* LiMnVO4 (Cmcm): Meep, on r²SCAN+U with the gap of HSE06 wire-grid extinction ratio at 248 nm 14.0 dB, wire-grid transmittance at 248 nm 61 %
* Ga2 N1 Ti3 (P4₁32, #213): Meep, on r²SCAN wire-grid extinction ratio at 248 nm 34.2 dB, wire-grid transmittance at 248 nm 46 %
* Au1 Cd1 Pd4 (C2/m, #12): Meep, on r²SCAN wire-grid extinction ratio at 248 nm 18.3 dB, wire-grid transmittance at 248 nm 42 %
* CoRh2O4 (Fd-3m): Meep, on r²SCAN with the gap of HSE06 wire-grid extinction ratio at 248 nm 30.6 dB, wire-grid transmittance at 248 nm 46 %